Computed values

Task: estimate the PBE+D3(BJ) result for Cs2SiAsP in Ima2 (remark: doubtful: it includes the strain energy of another functional's geometry).
Answer: excess enthalpy over a mechanical mixture of Ibam Cs2SiP2 and Ibam Cs2SiAs2 3.089 meV atom⁻¹